First-principles data

compound & space group & case & method & remark & result \\
\hline
amorphous In-Zn mixed oxide with a molar In-to-Zn ratio of 2:1 & - & Zn atom (with a share of the trapped electrons; neighbours O at 1.92, 2.00 and 2.02 Å; nearest metal Zn at 2.41 Å; 1.82 Å from the defect) at an O vacancy with one H 3.7 Å away (charge -1; as H on metal; the missing O was bonded to 1 In and 2 Zn; the metals nearest to the vacant site are Zn at 1.7 Å, In at 1.8 Å, Zn at 1.8 Å, Zn at 3.0 Å and In at 3.4 Å) & r²SCAN ΔSCF & not checked against measurements; a learned potential made the glass; it may ionize in a larger cell; metals trap two of the electrons, and in HSE06 such forms are almost never as stable as charge +1; without the cell's charged background, about 0.2 eV higher per unit of positive charge & core-level Zn 2p binding-energy shift (relative to its element's mean in the defect-free film) -0.39 eV \\
In-Ga-Zn oxide (amorphous, 3:1:2 metal atomic ratio) & - & In atom (bonded to 6 O; 2.83 Å from the defect) at interstitial H (charge -1; as H on metal; nearest metals Zn at 1.7 Å, In at 1.8 Å, In at 2.8 Å, In at 2.8 Å and Ga at 3.4 Å) & LAK on r²SCAN geometries & such values missed their lab check, which had only other elements; a learned potential made the glass; usually not the lowest form at this charge & quadrupole coupling C_Q of ¹¹⁵In -209 MHz \\
3C-SiC & F-43m & Al on Si's site, net spin 1 μB at charge 0 and 0 μB at charge -1 & DD-r²SCAN & - & mass-weighted displacement ΔQ between the charge states (0/-1) 0.66 amu^½ Å; largest displacement of an atom between the charge states (0/-1) 0.06 Å \\
GaSb & - & Be$_{\mathrm{Ga}}$ center, defect charge -1, local symmetry Td & DFT-r2SCAN & - & mean distance from Be to 4 Sb neighbours (for the defect's Be, 64-site cell, one k-point) 2.487 Å; net spin moment 0 μB \\
Ge & - & Va$_{\mathrm{Ge}}$-Va$_{\mathrm{Ge}}$ pair, ground-state configuration in each charge state & HSEsol & the spin is unsure & lowest principal value of the elastic dipole (positive if it expands the crystal) (charge -2, Fermi level at the valence band top) -18.1 eV; middle principal value of the elastic dipole (positive if it expands the crystal) (charge -2, Fermi level at the valence band top) -18.1 eV; highest principal value of the elastic dipole (positive if it expands the crystal) (charge -2, Fermi level at the valence band top) -10.6 eV \\
low-density amorphous structure of InGaZnO$_{4}$ at 5.24 grams per cubic centimetre & - & O atom (neighbours In at 2.12 Å (which has 6 O), In at 2.14 Å (5 O), In at 2.15 Å (6 O)), defect-free quenched configuration #8, spectral broadening 1 eV, measured ZnO peak used as the energy calibration standard & r²SCAN with a full core hole & such values missed their lab check; a learned potential made the glass & onset of the O K-edge absorption (where the cross-section reaches 0.25 Mb) 531.14 eV; centroid of the O K-edge absorption (over 528 to 548 eV) 538.06 eV; peak energy of the O K-edge absorption (1st of 2 peaks) 532.7 eV; peak energy of the O K-edge absorption (2nd of 2 peaks) 538.8 eV \\
hydroxylated α-Al2O3(0001), with 15.3 bridging OH per nm² & - & Al atom (in CH3AlClO3; bonded to O and Cl, and to 3 O of the surface) of the adsorbed product of the step O-AlMeCl* + O3 → O-AlCl(OOOMe)* (earlier: AlMe2Cl monomer binds at O-H and loses Me as CH4), coverage 0.73 per nm² & r²SCAN ΔSCF on r²SCAN+rVV10 geometries & its lab check passed, but had no case like this; its calibration, in a metal, may not carry over; the product may have lower forms & core-level Al 2p3/2 binding energy (from the vacuum level of the adsorbate-free surface, calibrated to one measured line) 78.44 eV \\
crystalline Si$_{3}$Ge (P-4m2) with 1.9×10²⁰ cm⁻³ of Sb impurities at 1.56% Ge-site occupancy & - & ordered alloy, neutral dopants in a periodic supercell, undoped r2SCAN lattice parameters & DFT-r2SCAN & not checked against measurements & change from spin-orbit coupling in the Fermi level's depth in the band (undoped host with as many electrons in rigid bands) 0.000 eV \\
h-BN & - & Be$_{\mathrm{B}}$-Va$_{\mathrm{N}}$ pair, at the measured lattice, charge -1, spin 1/2, about C2v symmetry, nucleus: Be with 2 N at 1.58 Å, part of the defect, 2.23 Å from the atom with the most spin & DFT-HSE06 & - & isotropic ⁹Be hyperfine coupling a 0.83 MHz; axial ⁹Be hyperfine coupling b (A∥ = a + 2b) -0.74 MHz; net spin on the atom (in its Voronoi cell) 0.090 electrons; net p spin on the atom (in its PAW sphere) 0.020 electrons \\
the reaction SiCl4* → SiCl3* + Cl* on Ru/Si-terminated CsCl-type RuSi(110) precovered with 16.5 Ru per nm² & - & 0.97 nm² cell & r²SCAN+rVV10//rev-vdW-DF2 & the same calculation in rev-vdW-DF2 missed its lab check on clean surfaces' barriers; the program warned about an electronic state; the saddle is mainly another motion than the bond's breaking; it binds differently on the clean surface; DFT didn't follow the whole path; the clean surface's value is doubtful; further bonds break past the saddle & energy of the transition state less that on the clean surface, both relative to the gas -1.24 eV \\
Ni2Si & Pnma & Ti on Si's site, rich limits set by the pure elements or spontaneous vacancies, ignoring other compounds & DFT-r2SCAN & not checked against measurements & solution energy (Ni-rich, Ti from bulk Ti) -1.07 eV; solution energy (Si-rich, Ti from bulk Ti) 0.51 eV \\
α-cristobalite-phase SiO$_{2}$(101) with 4.9 surface Si-H species per nm² & - & O atom (in OH; bonded to H, and to Si of the surface; accepting an H bond from O) of reacted O3 (split into OH (with H from the slab, on Si) and HO2 (with H from the slab, on Si)), adsorbed at an areal density of 0.61/nm² & r²SCAN on r²SCAN+rVV10 geometries & other products may be lower & Bader charge of O (ground state) -1.47 e; Bader charge of O (with the core hole, counting its charge) -0.84 e; adsorbate's gain of Bader electrons with the core hole (which overstates the charge transfer) 0.18 \\
bare Co(0001) & - & surface Co atom (bonded to 9 Co, and to Cl of the adsorbate; 0.1 Å above the adsorbate-free surface's top heavy atom; one of 4 alike) beside intact adsorbed ZrCl4, coverage 1.19 per nm² & RPBE ΔSCF on r²SCAN+rVV10 geometries & its lab check passed, but had no case like this; its calibration, in a metal, may not carry over; about the mean of a spin-split line & core-level Co 2p3/2 binding energy (from the Fermi level, calibrated to one measured line) 778.08 eV \\
the reaction Al(C2H5)3* → Al(C2H5)2* + C2H5* on Al/Ir-terminated IrAl(110) precovered with 15.6 Ir per nm² & - & 1.02 nm² cell & RPBE//rev-vdW-DF2 & a bond is so stretched that an adsorbate may be little more than its pieces; an adsorbed state may be short-lived; it may split as it lands; no saddle, as the path falls straight to the products & energy of the proposed path's top above the adsorbed reactant 0.04 eV \\
combined attack of HF and H$_{3}$O⁺ on a SiH(GeH$_{3}$)(OH)-GeH$_{3}$ cluster representing SiGe with Si–Ge bond rupture in aqueous medium & - & reactants plus 3 explicit H2O, preformed etchant complex conc. 1 M, associative mechanism, alt. to lowest path found & r²SCAN-D4/SMD//B3LYP-D4 & this method missed its lab check; ωB97M-V's barriers for Ge and SiGe are far above those from measured etch rates & Gibbs energy barrier at 25 °C (largest rise from the reactants or any minimum reached first) 94.5 kJ/mol \\
monoclinic HfO$_{2}$ & P2$_{1}$/c, #14 & F$_{\mathrm{O}}$-Ti$_{\mathrm{Hf}}$ pair, 3-fold Hf-coordinated O site, mean distance 2.08 Å, total magnetic moment 0 μB for q = +1 and 1 μB for q = 0, metastable configuration for q = 0 & DFT-r2SCAN & the host also self-traps holes; such values missed their lab check & emission width at 0 K (hole capture at charge 0) 0.53 eV \\
pristine Mo(110) after an uptake of 21.5 H atoms nm⁻² & - & recoil ejection of H from the surface, outward normal impulse on an outermost hydrogen atom bound to the surface via 2 molybdenum neighbors, recoil energy 2.728 eV, one trajectory in a 0.84 nm² simulation cell at 0 K & r²SCAN molecular dynamics & - & kinetic energy of the H along the normal (at 2.45 fs) 2.09 eV; kinetic energy of the H along the normal (at 5.54 fs) 1.03 eV; kinetic energy of the H along the normal (at 10.3 fs) 0.38 eV; kinetic energy of the H along the normal (at 17.54 fs) 0.19 eV; kinetic energy of the H along the normal (at 25.28 fs) 0.13 eV \\
hydroxylated monoclinic ZrO2(-111), with 4.5 bridging OH per nm² & - & N atom (bonded to 2 C and Ta; one of 5 alike) of intact adsorbed Ta(NMe2)5, coverage 0.75 per nm² & r²SCAN ΔSCF on r²SCAN+rVV10 geometries & its lab check passed, but had no case like this; at best metastable, as a reacted form is lower; a bond of the surface opens & core-level N 1s binding energy (from the vacuum level of the adsorbate-free surface, calibrated to one measured line) 401.66 eV \\
a free-standing (010) film of 6 cation layers cut from polar orthorhombic (Pca21) ZrO2 & - & polar axis c, 2×1 cell, bare, doped with 1 Ge for Zr per 54 Å² cell, dopants in the outermost cation layer & one-shot HSE06 on r²SCAN+rVV10 orbitals and geometries & the same calculation in r2SCAN+rVV10 missed its lab check & segregation energy from the film's middle (negative if favorable) -0.655 eV per Ge \\
fluorinated wurtzite ZnO(10-10), with 11.9 F per nm² & - & surface Zn atom (bonded to 2 F and O, and to Cl of the adsorbate; 1.2 Å below the adsorbate-free surface's top heavy atom) beside reacted TaCl5 (split into Cl4Ta (on F, O and Zn) and Cl (on Zn)), coverage 0.75 per nm² & r²SCAN ΔSCF on r²SCAN+rVV10 geometries & its lab check passed, but had no case like this; the surface is metastable, as it has a lower form; its calibration, in a metal, may not carry over; other products may be lower & core-level Zn 2p3/2 binding energy (from the vacuum level of the adsorbate-free surface, calibrated to one measured line) 1028.41 eV \\
reactant complex (RC) for the ligand-exchange reaction RuF5 + TiCl4 → RuClF4 + TiCl3F in the gas phase & - & 2S + 1 = 4 & ωB97X-D3(BJ) & - & Ti-F distance (bond that the reaction forms) 3.19 Å; Ti-F Mayer bond order (bond that the reaction forms) 0.00 \\
orthorhombic TiSi & Pnma, #62 & Mg diffusion via vacancies, on the Si site, paired with a V_Si, axes b < c < a, rich limits from the pure elements or spontaneous vacancy formation, competing phases ignored & DFT-r2SCAN & this method missed its lab check; an upper bound; diffusion in real samples may be far faster & activation energy of diffusion with equilibrium vacancies (Ti-rich) 4.11 eV; activation energy of diffusion with equilibrium vacancies (Si-rich) 5.72 eV \\
AlSb (F-43m) with 6.25% of the Al atoms replaced by Ge (1.1×10²¹ cm⁻³) & - & ordered array of neutral impurities with -43m local symmetry, at the pure host's r2SCAN+rVV10 lattice parameters & DFT-r2SCAN & not checked against measurements & mean nearest-neighbor distance of Ge 2.725 Å; displacement of Ge from the lattice site 0.00 Å; mean nearest-neighbor distance of the replaced atom in the undoped host 2.667 Å \\
the reaction CH3CH2I* → CH3CHI* + H* on Ru(0001) precovered with 9.8 O per nm² & - & 1.02 nm² cell & optB88-vdW//rev-vdW-DF2 & the same calculation in rev-vdW-DF2 missed its lab check on clean surfaces' barriers; the layer rearranges into a higher form than its reference, and a lower one may exist; any barrier to entering the layer is left out & energy of the transition state relative to the gas-phase reactant 0.16 eV \\